First-principles data

Sc3LaO6 (space group R3, #146); DFT (PBE); E_form: -3.49 eV/atom
InP (indium phosphide) (space group P6_3/mmc, #194); DFT (PBE); E_form: 0.07 eV/atom; vs measured: InP (F-43m): formation enthalpy -88.7 kJ/mol (298 K)
Hf3ZrO8 (space group P-4m2, #115); DFT (PBE); E_form: -3.49 eV/atom
Cs2Sn2Cl5Br (space group Cmmm, #65); DFT (PBEsol); E_form: -1.48 eV/atom
Mo2TiN3 (space group P-6m2, #187); r2SCAN meta-GGA; E_form: -0.95 eV/atom
AuAgSn3 (space group C2, #5); r2SCAN+rVV10 (remark: doubtful: it includes the strain energy of another functional's geometry); E_form: 0.01 eV/atom
Au3Cl2Br (space group I4/mmm, #139); r2SCAN meta-GGA (remark: doubtful: it includes the strain energy of another functional's geometry); E_form: 0.08 eV/atom
Ga2NP (space group P-6m2); rev-vdW-DF2; E_form: 0.39 eV/atom
Cs2SeBr3I3 (space group R3m, #160); DFT (PBEsol); E_form: -1.03 eV/atom
Co4GaGe3 (space group Pmc2_1, #26); DFT-LDA (remark: doubtful: it includes the strain energy of another functional's geometry); E_form: -0.26 eV/atom
Pd2NiPtGe4 (space group Pm, #6); MACE-MPA-0 (machine-learned potential); E_form: -0.42 eV/atom
PbAs2O6 (space group P-31m, #162); DFT (PBE); E_form: -1.28 eV/atom